HSE06 ΔSCF on r2SCAN geometries gives a Ga atom (with a share of the trapped electrons; neighbours O at 1.85, 1.89 and 1.95 Å; nearest metal In at 2.53 Å; 4.82 Å from the defect) at interstitial H (charge -1; as a hydroxyl; nearest metals Ga at 2.2 Å, Ga at 2.4 Å, In at 2.7 Å, In at 3.0 Å and Ga at 3.2 Å) in In-Ga-O in the amorphous phase (In:Ga at. ratio 1:5) (remark: not checked against measurements; a learned potential made the glass; metals trap two of the electrons, and in HSE06 such forms are almost never as stable as charge +1; includes a lasting rearrangement of the glass; without the cell's charged background, about 0.2 eV higher per unit of positive charge) a core-level Ga 2p binding-energy shift (relative to its element's mean in the defect-free film) of -0.35 eV.

r2SCAN ΔSCF predicts that a Ga atom (neighbours O at 1.80, 1.81 and 1.87 Å; H at 1.67 Å; nearest metal Ga at 2.76 Å; 1.67 Å from the defect) at an O vacancy holding one H (charge +1; as H on metal; the missing O was bonded to 3 Ga; nearest metals Ga at 1.7 Å, Ga at 1.8 Å, Ga at 2.6 Å, Ga at 3.3 Å and Ga at 3.4 Å) in Ga-Zn-O in the amorphous phase (Ga:Zn at. ratio 5:1) (remark: not checked against measurements; a learned potential made the glass; includes a lasting rearrangement of the glass; without the cell's charged background, about 0.2 eV higher per unit of positive charge) has a core-level Ga 2p binding-energy shift (relative to its element's mean in the defect-free film) of 0.66 eV.

HSE06 ΔSCF on r2SCAN geometries predicts that a Ga atom (neighbours O at 1.83, 1.84, 1.85 and 1.88 Å; nearest metal Ga at 2.81 Å) in In-Ga-O in the amorphous phase (In:Ga at. ratio 1:1) (defect-free, quenched sample 8) (remark: not checked against measurements; a learned potential made the glass) has a core-level Ga 2p binding-energy shift (relative to its element's mean in the defect-free film) of 0.01 eV.